First-principles data

## Ba₂CuO₃ (Immm), neutral O vacancy, Wyck. 2d, frac. coords [0.5, 0, 0.5], O-rich regime
r2SCAN results
unrelaxed formation energy: 2.81 eV
change of net moment: 0.0 μB

## tetracobalt nitride (Pm-3m), neutral N vacancy, N-rich growth conditions
r2SCAN results
unrelaxed formation energy: 0.64 eV
change of net moment: 0.7 μB

## Nb₅Ru₄Si₄ (I4/m), neutral Si vacancy, Si-rich growth conditions
r2SCAN results
unrelaxed formation energy: 4.10 eV
change of net moment: 0.0 μB

## M'-LuTaO4 (P2/c), neutral O vacancy, site 4g at 0.27 0.43 -0.0, O-rich
r2SCAN results
unrelaxed formation energy: 6.42 eV
change of net moment: 0.0 μB